DFT results

- tetragonal Sn4SeS4 (I4/m): MS-B86bl (remark: doubtful: it includes the strain energy of another functional's geometry) formation energy referenced to the I4/m phases of Sn4S5 and Sn4Se5 -3.106 meV per atom
- trigonal Nb2WMoSe8 (P3m1), Cr_Nb (site 1 of 2), 1 in 8: HISS net μ_spin per cell 1.071 μ_B, largest atomic spin magnetic moment 3.124 μ_B
- rhombohedral Ti2In2N (R-3m), O_i^0, 35-atom cell: BEEF-vdW electronic density of states near the Fermi level (within about 0.4 eV) 0.529 states/eV per atom
- Ca2Ni3CuSi2 (P3m1), neutral N interstitial, 32-atom cell: DFT (PBEsol) electronic density of states near the Fermi level (within about 0.4 eV) 0.493 states/eV per atom
- tetragonal Au4Al3 (1 1 0) (I4/mmm), 12.2 Å film: DFT (PBEsol) surface energy σ 0.8 J/m2
- Pd7Ni5, (100)-cut slab, about 11 Å thick, with Au for the outermost Ni: BEEF-vdW electronic density of states near the Fermi level (within about 0.2 eV) 1.419 states/eV per atom, degree of spin polarisation around EF -69.34 %, largest atomic spin magnetic moment 0.851 μ_B
- NiFe, (110) film, about 9 Å thick ({100} on the underlying cubic axes): WC electronic density of states near the Fermi level (within about 0.2 eV) 0.859 states/eV per atom, degree of spin polarisation around EF -56.58 %, largest atomic spin magnetic moment 2.860 μ_B
- hexagonal tungsten disilicide, Ru_Si, 5.56% Ru: r2SCAN+SOC theoretical highest occupied to lowest unoccupied eigenvalue gap 0.000 eV
- 6R-tantalum disulfide, Mo_Ta (site 1 of 2), 1 in 8: r2SCAN+D3(BJ) (remark: doubtful: the cells may differ in a second way, such as a distortion that only some of them made, so their differences needn't come from the stated change) electronic density of states near the Fermi level (within about 0.4 eV) 0.531 states/eV per atom
- WRu2Si, (110)-cut slab, about 8 Å thick (on the ordered crystal's own axes), with Fe for the outermost Ru: HISS theoretical VBM–CBM gap 0.0 eV
- cubic Nb4CoIr3Pb4 (P-43m): MS2 formation energy per atom -0.1 eV atom⁻¹
- rhombohedral Hf2ZrC2 (R-3m), Nb_Zr, 1 in 7: r2SCAN meta-GGA electronic density of states near the Fermi level (within about 0.4 eV) 0.455 states/eV per atom
- tetragonal Ti5GaSi2 (I4/mcm), Ga_Ti^0 (11-fold site), 32-atom cell: r2SCAN meta-GGA mean outward displacement of first-shell atoms from the defect site 0.018 angstrom, maximum change in position of a host atom 0.083 angstrom
- hexagonal NbPtCu (11-20) (P-6m2), 8.6 Å film: r2SCAN+SOC (remark: doubtful: it includes the strain energy of another functional's geometry) surface energy σ 2.4 J/m2
- silver tetrachloroaurate (AgAuCl4), Hg_Ag in a sheet, 1 in 6: HSE06 hybrid DFT theoretical largest energy gap near the Fermi level 1.895 eV, theoretical highest occupied to lowest unoccupied eigenvalue gap 0.000 eV
- Al, (10-11) film, about 11 Å thick, with Co for the outermost Al: DFT (PBEsol) electronic density of states near the Fermi level (within about 0.2 eV) 0.486 states/eV per atom
- BaNiO3 (P63mc), Zr substituting for Ba, 1 in 6: optB86b-vdW theoretical largest energy gap near the Fermi level 0.424 eV, theoretical highest occupied to lowest unoccupied eigenvalue gap 0.053 eV
- tetragonal Rh3Ni (1 0 0) (I4/mmm), 3.7 Å film: DFT (PBEsol) electronic density of states near the Fermi level (within about 0.2 eV) 2.035 states/eV per atom, degree of spin polarisation around EF -19.55 %, largest atomic spin magnetic moment 0.459 μ_B
- triclinic AsNbO4 (P-1), Sn_As, 1 in 6: r2SCAN+rVV10 lattice parameter a 5.135 angstrom, lattice parameter b 5.151 angstrom, c 6.544 angstrom, average distance from the impurity site to the 3 nearest atoms 2.024 angstrom, change in average atomic volume -3.018 %
- NiV2Se4, (010)-cut slab, about 8 Å thick, with S for the outermost Se: r2SCAN meta-GGA (remark: doubtful) electronic density of states near the Fermi level (within about 0.2 eV) 0.300 states/eV per atom, degree of spin polarisation around EF -0.76 %, largest atomic spin magnetic moment 2.061 μ_B
- monoclinic MgBrAt (C2/m), 2D form, 2 layers: rVV10 cleavage energy Ecl 0.3 J/m2
- In3Ga4As2Sb5 (P1), neutral Sb vacancy (site 4 of 5), 28-atom cell, from the pure elements: SevenNet-l3i5 (machine-learned potential) energy of formation 1.7 eV
- tetragonal HfTaSi (1 0 0) (P4/nmm), 11.3 Å film: DFT (PBEsol) surface energy σ 2.7 J/m2
- trigonal InGa2AlP4 (11-20) (P3m1), 9.8 Å film: r2SCAN meta-GGA electron affinity 3.8 eV
- monoclinic LuMoO4 (C2/c), La_Lu, 1 in 4: DFT (PBEsol) substitution energy E_sub 0.3 eV
- PtAuAgZn (P4mm), (110) surface, 8.1 Å film: HSEsol+SOC workfunction 4.8 eV
- tetragonal V2Ir9Zn (P4/mmm), Ti_V, 1 in 8: r2SCAN meta-GGA electronic density of states near the Fermi level (within about 0.4 eV) 0.752 states/eV per atom
- Ru4RhAl5 (P4/m): DFT (PBEsol) single-crystal elastic constant C33 345.8 GPa, single-crystal elastic constant C44 130.7 GPa, VRH Poisson's ratio 0.277, longitudinal wave velocity of the polycrystalline aggregate 6.772 km/s, polycrystalline transverse sound velocity 3.762 km/s, Debye temperature from elastic constants 528.4 K
- cubic Ra2LuSbO6 (Fm-3m), Ba_Ra, 1 in 8: HSE06 hybrid DFT theoretical largest energy gap near the Fermi level 5.159 eV, theoretical highest occupied to lowest unoccupied eigenvalue gap 5.159 eV
- tetragonal BaGa4 (I4/mmm): MGGAC electronic density of states near the Fermi level (within about 0.2 eV) 0.222 states/eV per atom
- trigonal MgZn2SSe2 (11-20) (P3m1), 4.0 Å film: HSE06 hybrid DFT average nearest-neighbor distance ⟨dNN⟩ 2.356 angstrom, film thickness (nucleus to nucleus) 2.682 angstrom, shortest interatomic distance 2.283 angstrom
- orthorhombic Au5Sb3 (Pmm2): optB88-vdW (remark: doubtful) electronic density of states near the Fermi level (within about 0.4 eV) 0.346 states/eV per atom